Computed values

optB88-vdW//rev-vdW-DF2 gives the reaction Mo(NH)Br2* → Mo(HBr)NBr* on Mo/N-terminated β-Mo2N(001) (remark: this method puts whole depositions too far uphill) a surface reaction energy ΔE, each adsorbate in its own cell of 1.77 eV.

a collision-limit estimate on r²SCAN-D4//PBE0-D3(BJ) predicts that the gas-phase reaction SiF3Cl → SiF2Cl + F (remark: not checked against measurements) has a log10 of an upper bound on the high-pressure rate constant in s⁻¹ at 200 °C of -53.9, a log10 of an upper bound on the high-pressure rate constant in s⁻¹ at 300 °C of -41.3 and a log10 of an upper bound on the high-pressure rate constant in s⁻¹ at 400 °C of -32.5.

r²SCAN+rVV10 predicts that NH3 adsorbed on a full inhibitor layer of acetylacetone (enol) (bound by Hacac → C5H7O2* + ½ H2; 2.7 per nm²) on pristine Cu(111) (1.48 nm² cell) (remark: includes a rearrangement of the surface) has a shortest adsorbate–surface N–Cu distance (N of the adsorbate, Cu of the surface) of 2.05 Å, a shortest adsorbate–surface H–O distance (H of the adsorbate, O of the surface) of 2.23 Å and a Bader charge of the adsorbate of 0.14 e.

r2SCAN meta-GGA predicts that a suspended (110)-oriented film, 1.05 nm in thickness, of cubic RhAl (Pm3̄m, cubic) (5 atomic layers, with 8 F atoms/nm² adsorbed in an ordered layer on the top face) has a vertical distance of fluorine above the slab's uppermost atom of 1.23 Å, a smallest F adatom–Al nearest-neighbour separation of 1.97 Å and a smallest F adatom–Rh nearest-neighbour separation of 2.44 Å.

RPBE ΔSCF on r²SCAN+rVV10 geometries gives an N atom (bonded to 3 H, and to Rh of the surface) of intact adsorbed NH3 on bare Rh(111) (coverage 1.01 per nm²) a N 1s binding energy (referenced to the Fermi level, calibrated to one measured line) of 400.01 eV.

GGA-PBEsol predicts that an isolated W adatom on strained Ta(110) (in-plane ε_xx = ε_yy = −1.5%) (remark: not checked against measurements) has an E_d (hopping, easiest direction) of 0.736 eV.

ωB97X-D3(BJ) gives the transition state of the gas-phase abstraction Pt(acac)2 + OH → Pt(CH3C(O)CHC(CH2)O)(acac) + H2O (doublet path; acac: acetylacetonate) an absolute value of the imaginary frequency of 1346 1/cm, a r(C–O) for the extra bond linking the two reactants of 2.49 Å, a Mayer bond order of the additional C–O bond between the two reactants of 0.13, a net Hirshfeld charge on the first reactant moiety of 0.10 e and a summed atomic spin populations Σρ_spin of the reactant 1 fragment of 0.40.

LDA on PBEsol geometries predicts that a random distribution of interstitial oxygen in hexagonal Co (P6₃/mmc, hexagonal) (6.2 per 100 lattice sites, begun with parallel moments) has a mean absolute local magnetic moment of 1.44 μB and a highest absolute value of the atom-resolved magnetic moments m_i of 1.68 μB.

CCSD(T)//ωB97X-D3(BJ) predicts that gaseous SiH2(NH2) (name: amidodihydridosilicon) (remark: not checked against measurements) has an ionisation energy (vertical) of 7.54 eV, an adiabatic ionization potential of 6.66 eV, a vertical EA of 0.25 eV, an adiabatic EA of 0.99 eV and an anion VDE of 1.71 eV.

r²SCAN+rVV10 gives HF adsorbed on amorphous Al2O3 with 7.2 F per nm² (coverage 0.90 per nm², intact) (remark: one small patch, and a learned potential made the glass; the surface is metastable, as it has a lower form; at best metastable, as a reacted form is lower in r2SCAN+rVV10; a bond of the surface opens) an adsorbate net charge from Bader analysis of -0.05 e and a vacuum energy level shift on adsorption of 0.04 eV.

HSE06+rVV10 on r²SCAN+rVV10 geometries gives single Ag atom on freestanding pristine monolayer 1T-PtS₂ (remark: the same calculation in r2SCAN+rVV10 missed its lab check) a binding energy at the most stable site, relative to the free atom (positive = bound) of 1.20 eV.

HSE06 on r²SCAN geometries predicts that an O atom (bonded to 2 Ga and 1 Zn; 3.58 Å from the defect) at interstitial H (charge -1; as a hydroxyl; nearest metals Zn at 2.3 Å, Ga at 2.3 Å, Ga at 2.5 Å, Ga at 3.2 Å and Zn at 3.3 Å) in a-GaZnO (Ga:Zn = 1:1) (remark: such values missed their lab check; a learned potential made the glass; it may ionize in a larger cell; metals trap two of the electrons, and in HSE06 such forms are almost never as stable as charge +1; includes a lasting rearrangement of the glass) has a NQCC C_Q for ¹⁷O of 3.62 MHz.